Calculated properties

Compound	Symmetry	Theory	Remark	Result
tetragonal Mn<sub>3</sub>PtAs	No. 115	r²SCAN+SOC	-	density of states within about 0.4 eV of the Fermi level 0.467 states/eV per atom; largest spin moment on one atom 3.853 μB; largest orbital moment on one atom, in size 0.017 μB
trigonal NbSi<sub>5</sub>C<sub>6</sub>	No. 156	hybrid DFT (HSE06)	-	density of states within about 0.4 eV of the Fermi level 0.146 states/eV per atom
orthorhombic LaFeRhSi<sub>2</sub>	No. 22	optB88-vdW	-	density of states within about 0.4 eV of the Fermi level 0.572 states/eV per atom
orthorhombic MnCoPtAu	No. 47	HSEsol	not the ground state	density of states within about 0.4 eV of the Fermi level 0.238 states/eV per atom; largest spin moment on one atom 4.449 μB
monoclinic LuScHf<sub>2</sub>Ge<sub>8</sub>	No. 8	BEEF-vdW	-	density of states within about 0.4 eV of the Fermi level 0.315 states/eV per atom; energy of mixing from ScHfGe4 and LuHfGe4 in the Amm2 structure 3.476 meV/atom
Hf4V3MoGa4	I-42m	DFT (PBEsol)	-	density of states within about 0.4 eV of the Fermi level 0.759 states/eV per atom; shear modulus (Hill average) 60.03 GPa; Young's modulus (Hill average) 159.8 GPa; highest zone-centre vibration of the computed cell 283.1 cm⁻¹; energy of mixing from HfVGa and HfMoGa in the P4/nmm structure -13.57 meV/atom; Poisson's ratio (Hill average) 0.331
triclinic VWMo<sub>2</sub>S<sub>6</sub>Se<sub>2</sub>	No. 1	DFT (LDA)	-	density of states within about 0.4 eV of the Fermi level 0.358 states/eV per atom
tetragonal BaMgGe	No. 129	hybrid DFT (HSE06)	-	density of states within about 0.4 eV of the Fermi level 0.082 states/eV per atom
tetragonal Cu<sub>2</sub>InO<sub>4</sub>	No. 88	hybrid DFT (HSE06)	-	density of states within about 0.4 eV of the Fermi level 0.156 states/eV per atom; spin polarisation near the Fermi level 100 %; largest spin moment on one atom 0.467 μB
NbCuAg	P63/mmc	BLYP	-	density of states within about 0.4 eV of the Fermi level 0.396 states/eV per atom
tetragonal Au<sub>4</sub>Cd<sub>2</sub>Sn<sub>3</sub>BiSb<sub>2</sub>	No. 121	optB86b-vdW	doubtful	density of states within about 0.4 eV of the Fermi level 0.390 states/eV per atom
monoclinic Rh<sub>3</sub>Cu<sub>6</sub>InSn<sub>2</sub>	No. 12	optB88-vdW	-	density of states within about 0.4 eV of the Fermi level 0.375 states/eV per atom